splitting of adsorbed CO into carbon and oxygen adatoms on the (0001) surface of ruthenium precovered with 5.9 CO per square nanometer, supercell area of 1.02 nm²
functional: r2SCAN+rVV10//rev-vdW-DF2
remark: the same calculation in rev-vdW-DF2 missed its lab check on clean surfaces' barriers
Ea from the adsorbed reactant: 2.06 eV
reverse reaction barrier with respect to separately adsorbed products: 2.32 eV
transition-state energy relative to that on the clean surface, both referenced to the gas phase: 0.15 eV

decomposition of the PH adsorbate to H and P adatoms on molybdenum (110)
functional: r2SCAN+rVV10//rev-vdW-DF2
remark: the same calculation in rev-vdW-DF2 missed its lab check
Ea from the adsorbed reactant: 0.22 eV